| crystal | symmetry | theory | highest polar longitudinal frequency [cm-1] |
|---|---|---|---|
| Li₂ZnGeS₄ | Pc | r²SCAN | 447 |